Computed values

a-Sr0.8Mg0.2O in contact with 4H-SiC / r2SCAN with hybrid band edges (remark: a learned potential made the glass; this method failed a lab check: barrier for electrons) / conduction band offset (barrier for electrons): -0.021 eV
TaN(10-10) (P-62m)/orthorhombic Ba3P4(010) contact / r2SCAN+rVV10 with HSE06 band edges (remark: this method failed a lab check: a barrier's change between two metals on one substrate) / ΦBn: 0.16 eV / ΦBp: 0.91 eV
PdSn4 on ZnO(000-1) / r2SCAN with HSE06 band edges (remark: this method failed its lab check) / ΦBn: -0.02 eV / ΦBp: 2.52 eV
Nb2Se3 on InGaAs2(001) / r2SCAN with HSE06 band edges (remark: this method failed its lab check) / ΦBn: -0.02 eV / ΦBp: 0.54 eV
orthorhombic PtGe2(010)/orthorhombic CsPbBr3(010) contact / r2SCAN+rVV10 with HSE06 band edges (remark: this method failed a lab check: a barrier's change between two metals on one substrate) / ΦBn: 0.64 eV
Sc on CdTe(001) / r2SCAN with HSE06 band edges (remark: this method failed a lab check: a barrier's change between two contacts on one III–V crystal; this method failed a lab check: a barrier's change between two nitrides or other such compounds on Si or Ge) / ΦBn: -0.03 eV
cubic NiAl(110)/rhombohedral Ge4As2Te7(0001) contact / r2SCAN+rVV10 with HSE06 band edges (remark: this method failed a lab check: a barrier's change between two metals on one substrate) / ΦBn: 0.04 eV
a-Ti0.7Ba0.3O1.7 in contact with 4H-SiC / r2SCAN with hybrid band edges (remark: a learned potential made the glass; this method failed a lab check: barrier for electrons) / conduction band offset (barrier for electrons): 0.011 eV
tetragonal NbP(001)/tetragonal Mg2NF(001) contact / r2SCAN+rVV10 with HSE06 band edges (remark: this method failed a lab check: a barrier's change between two metals on one substrate) / ΦBn: 2.59 eV / ΦBp: 1.08 eV
LaS on Si(111) / r2SCAN with HSE06 band edges (remark: this method failed its lab check) / ΦBn: 0.49 eV / ΦBp: 0.63 eV
Cmcm Nb2B3(010) on R-3 CrGeTe3(0001) / r2SCAN+rVV10 with HSE06 band edges (remark: this method failed a lab check: a barrier's change between two metals on one substrate) / ΦBn: 0.18 eV / ΦBp: 0.37 eV
Cr(100) contact to 1L-BiOI / r2SCAN+rVV10 with HSE06 band edges (remark: this method failed a lab check: a barrier's change between two contacts, against spectra) / ΦBn: -0.789 eV
monolayer PbI2 on Ta(110) / r2SCAN+rVV10 with HSE06 band edges (remark: the sheet didn't stay whole; this method failed a lab check: a barrier's change between two contacts, against spectra) / ΦBn: 0.833 eV
P-3m1 HfTe2(0001) on Cmcm TlI(010) / r2SCAN+rVV10 with HSE06 band edges (remark: this method failed a lab check: a barrier's change between two metals on one substrate) / ΦBn: 1.66 eV
Fm-3m Co(110) on I23 Bi12SiO20(110) / r2SCAN+rVV10 with HSE06 band edges (remark: this method failed a lab check: a barrier's change between two metals on one substrate) / ΦBn: 1.16 eV
graphite contact to 1L-Bi2Se3 / r2SCAN+rVV10 with HSE06 band edges (remark: this method failed a lab check: a barrier's change between two contacts, against spectra) / ΦBn: -0.701 eV
amorphous Ti0.8Hf0.2O2 on monolayer WSe2 / r2SCAN with hybrid band edges (remark: a learned potential made the glass; this method failed its lab check) / conduction band offset (barrier for electrons): -0.183 eV
AuIn2 on In2AsP(110) / r2SCAN with HSE06 band edges (remark: this method failed its lab check) / ΦBn: 0.12 eV
Rh(100) contact to 1L-Bi2Se3 / r2SCAN+rVV10 with HSE06 band edges (remark: the sheet didn't stay whole; this method failed a lab check: a barrier's change between two contacts, against spectra) / ΦBn: -0.63 eV
tetragonal TaAs(001)/cubic Bi12GeO20(100) contact / r2SCAN+rVV10 with HSE06 band edges (remark: this method failed a lab check: a barrier's change between two metals on one substrate) / ΦBn: 0.90 eV
HfGe on AlGaAs2(001) / r2SCAN with HSE06 band edges (remark: this method failed its lab check) / ΦBn: 0.71 eV / ΦBp: 1.03 eV
cubic Pb(111)/orthorhombic PdSe2(001) contact / r2SCAN+rVV10 with HSE06 band edges (remark: this method failed a lab check: a barrier's change between two metals on one substrate) / ΦBn: 0.16 eV
tetragonal NbRu(101)/cubic BAs(100) contact / r2SCAN+rVV10 with HSE06 band edges (remark: this method failed a lab check: a barrier's change between two metals on one substrate) / ΦBn: 1.39 eV / ΦBp: 0.37 eV
IrTe2 contact to 1L-InSe / r2SCAN+rVV10 with HSE06 band edges (remark: this method failed a lab check: a barrier's change between two contacts, against spectra) / ΦBn: 0.715 eV / ΦBp: 1.697 eV
monolayer Bi2Se3 on VSe2 / r2SCAN+rVV10 with HSE06 band edges (remark: this method failed a lab check: a barrier's change between two contacts, against spectra) / ΦBn: -0.329 eV
tetragonal YSi2(101)/monoclinic Bi2O3(10-1) contact / r2SCAN+rVV10 with HSE06 band edges (remark: this method failed a lab check: a barrier's change between two metals on one substrate) / ΦBn: 0.37 eV
a-Ti0.9B0.1O1.19N0.51 in contact with GaN / r2SCAN with hybrid band edges (remark: a learned potential made the glass; this method failed a lab check: barrier for electrons) / conduction band offset (barrier for electrons): 0.291 eV
hexagonal Nb3S4(10-10)/tetragonal Pb2ZrTiO6(100) [perovskite (110)] contact / r2SCAN+rVV10 with HSE06 band edges (remark: this method failed a lab check: a barrier's change between two metals on one substrate) / ΦBn: 0.52 eV / ΦBp: 2.59 eV
Mg on InGaAs2(001) / r2SCAN with HSE06 band edges (remark: this method failed a lab check: a barrier's change between two contacts on one III–V crystal; this method failed a lab check: a barrier's change between two nitrides or other such compounds on Si or Ge) / ΦBn: 0.00 eV / ΦBp: 0.52 eV
a-Nb0.8Ba0.2O2.2 in contact with 1L-WS2 / r2SCAN with hybrid band edges (remark: a learned potential made the glass; this method failed its lab check) / conduction band offset (barrier for electrons): 0.61 eV
hexagonal Cd(0001)/cubic MgSc2S4(100) contact / r2SCAN+rVV10 with HSE06 band edges (remark: this method failed a lab check: a barrier's change between two metals on one substrate) / ΦBn: 0.29 eV
YGa2 on AlGaAs2(001) / r2SCAN with HSE06 band edges (remark: this method failed its lab check) / ΦBn: 0.90 eV / ΦBp: 0.84 eV